Computed values

Compound; Space group; Case; Theory; Remark; Result; experiment
ZrW2Mo5; No. 139; -; mBEEF; -; average volume per atom 15.9 Å³/atom; -
KNaMg2P2; No. 99; -; GGA-PBEsol; -; "a 4.356 Å; c 7.236 Å; theoretical density 2.088 g/cm^3; mean nearest-neighbour distance 2.799 Å"; -
CuPt-ordered In0.5Al0.5P; -; -; r²SCAN; -; "a 4.017 Å; c 19.73 Å; theoretical density 3.681 g/cm^3; mean nearest-neighbour distance 2.410 Å; minimum distance from P to its nearest neighbors 2.354 Å; longest P–neighbour distance in the first coordination sphere 2.558 Å"; -
RbTlIn2Se2; No. 2; -; r²SCAN; -; heat of formation -0.73 eV per atom; -
BiSbTe; No. 12; 1 GPa; rev-vdW-DF2; without LO-TO splitting; maximum zone-center phonon frequency (no LO-TO splitting) 132 cm^-1; -
ZrSiO4; I-4m2; -; GGA-PBEsol; doubtful; lattice contribution to the c-axis thermal conductivity at room temperature 4.701 W/(m·K); ZrSiO4 (zircon, I41/amd): thermal conductivity = 4.05 W/(m K) (single crystal, along c, 311 K, natural mineral, high vacuum apparatus)
KNa5H4F2; No. 8; -; HSE; doubtful: it includes the strain energy of another functional's geometry; mixing energy relative to K3H2F and Na3H2F in the P-3m1 structure 25.38 meV/atom; -
Mg2PdH4; No. 139; -; PET-MAD-S 1.6 (machine-learned potential); -; lowest zone-center optical phonon frequency (negative if imaginary) 134.2 cm^-1; -
TaZnGaGe; No. 119; -; HISS; -; "density of states within about 0.2 eV of the Fermi energy 0.274 states/eV per atom; mean Fermi velocity ⟨vF⟩ 4.850 10⁵ m/s; G_VRH 89.39 GPa; Young's modulus (Voigt–Reuss–Hill average) 223.4 GPa; elastic constant C11 264.7 GPa; elastic constant C12 143.2 GPa"; -
MoTa2VC2; No. 6; -; r²SCAN; -; "theoretical density 11.57 g/cm^3; mean nearest-neighbour distance 2.090 Å; a 4.769 Å; unit cell dimension b 3.053 Å; c 5.253 Å; interaxial angle β in the conventional cell 91.40 deg"; -
Ge6SiO8; No. 216; -; HSE; -; computed minimum vertical band gap 3.642 eV; -
SrPt4O8; No. 166; same cell size and shape as SrNi4O8; MACE-MPA-0 (machine-learned potential); -; lowest zone-center optical phonon frequency (negative if imaginary) -108.5 cm^-1; -
Pt2Si (diplatinum silicide); No. 139; -; MS-B86bl; -; "resistivity–mean free path product in the basal plane 17.84 10⁻¹⁶ Ω m²; c-axis resistivity scaling figure of merit (ρ0λ) 6.158 10⁻¹⁶ Ω m²"; -
AlB4N5; No. 160; +0.5% (0001) biaxial strain; r²SCAN; -; "energy difference ΔE with respect to the unstrained lattice 0.731 meV/atom; ⟨σ∥⟩ (tension positive) 4.074 GPa"; -
CSi3; P-6m2; -; r²SCAN; -; average volume per atom 14.8 Å³/atom; -
BaRhGeSi2; No. 107; -; GGA-PBEsol; -; bulk elastic modulus 96 GPa; -